1. CuCrO4 (space group P-1), (100) surface: r²SCAN+U+rVV10 VBM depth below vacuum 7.58 eV
2. SnGeO2F4 (space group P-1): r²SCAN+rVV10 average volume per atom 11.7 Å³/atom
3. RhPdAuIn2 (space group Amm2), (001) surface: the study of adsorption in HSE06 (starting from r²SCAN+rVV10's structures) E_ad of H using HSE06 -0.40 eV
4. Al2 Sb2 Sr4 Te3 (space group P63/mmc, No. 194): HSE06 calculated electronic band gap 1.06 eV
5. K1 Se4 Zr2 (space group Pnma, No. 62): r²SCAN+rVV10 elongation of the Wulff polyhedron 1.2, flatness of the equilibrium crystal shape 1.1, fractional area of the dominant set of symmetry-equivalent faces on the Wulff polyhedron 36 %, area-averaged γ of the equilibrium crystal shape (ECS) 0.57 J m-2, energy of formation for a particle 5 nanometres in size -1.480 eV per atom, particle sphericity from the Wulff construction 0.91
6. Ag1 Na3 O1 (space group Pm-3m, No. 221): HSE06 calculated smallest direct gap 1.17 eV, calculated electronic band gap E_g with SOC included 0.49 eV, density ρ 3.22 g cm⁻³, formation energy ΔE_cp relative to the most competing phases 117 meV per atom
7. Ag1 As1 Ba4 Ga6 S6 Se10 (space group Pm, No. 6): r2SCAN calculated smallest direct gap 1.30 eV
8. Cu2 Se2 Si1 Te2 Zn1(1 0 0) surface (space group C2, No. 5): r2SCAN VBM depth below vacuum 4.73 eV
9. CuInZr2S6 (space group P-1): r²SCANh calculated smallest direct gap 1.54 eV, density ρ 4.17 g cm⁻³, formation energy ΔE_cp relative to the most competing phases 53 meV per atom
10. La3Al5O12 garnet: r2SCAN density ρ 5.18 g cm⁻³, formation energy ΔE_cp relative to the most competing phases 70 meV per atom, cohesive energy (E_coh) 6.66 eV per atom
11. FeAl7Ta16O48 (space group Cmmm): r2SCAN G 124 GPa, Young's modulus 320 GPa
12. O20 Sc7 W3 (space group P21212, No. 18), element: O: r²SCAN+U surface oxygen vacancy formation energy 1.66 eV
13. RbKGa2O4 (space group I-4): HSE06 calculated smallest direct gap 4.84 eV, calculated electronic band gap E_g with SOC included 4.81 eV, density ρ 4.29 g cm⁻³, formation energy ΔE_cp relative to the most competing phases 6 meV per atom
14. Hf3O5F2 (space group P-1): r2SCAN density ρ 9.31 g cm⁻³, formation energy ΔE_cp relative to the most competing phases 48 meV per atom, cohesive energy (E_coh) 7.33 eV per atom
15. Sr2Bi2Se5 (space group P-3m1): r²SCAN+rVV10 net spin moment 0.00 Bohr magnetons per atom
16. Cs10Ag5MnTa4Te20 (space group C2/c): r²SCAN+rVV10 maximum magnetic moment on an individual atom 3.12 μB, saturation magnetisation μ_0M_s 0.00 T, energetic preference for ferromagnetism over the lowest-lying alternative ordering -7 meV per magnetic atom
17. Bi2Ti2O7 (space group Ima2): HSE06 calculated smallest direct gap 3.97 eV, calculated electronic band gap E_g with SOC included 3.42 eV; vs experiment: Bi2Ti2O7 (pyrochlore, Fd-3m): band gap = 2.8 eV (approximate)
18. Cu1 F4 H10 Ni12 O16 (space group C2/m, No. 12): r²SCAN+U (remark: the magnetic order is undecided) net spin moment 0.16 Bohr magnetons per atom
19. MgGeP2 (space group I-42d): r²SCAN with spin-orbit coupling Rashba contribution to the spin texture at the conduction band edge (r2SCAN) 0.00 %, uniaxial spin fraction at the CB edge (r2SCAN) 50 %, r²SCAN-calculated overall uniaxial share of spin polarisation at the conduction band edge 50 %, valley splitting at the valence band maximum (r2SCAN) 0.000 meV
20. B3 C13 Cs2 (space group P6/mmm, No. 191): r2SCAN G 56 GPa, Young's modulus 140 GPa
21. Ba2 Cu1 In1 S4(3 1 0) surface (space group I-4, No. 82): r2SCAN γ_surf 0.45 J m-2
22. K2H6C3(HCO3)2 (space group C2/c, No. 15): r²SCAN+rVV10 B_0 30 GPa
23. Fe3 Ge2 Sn1 (space group P6/mmm, No. 191): PBEsol formation energy per atom -0.14 eV per atom
24. La3 S12 Sb4 Sn1 (space group P1, No. 1): r²SCAN+rVV10 (remark: the magnetic order is undecided) net spin moment 0.05 Bohr magnetons per atom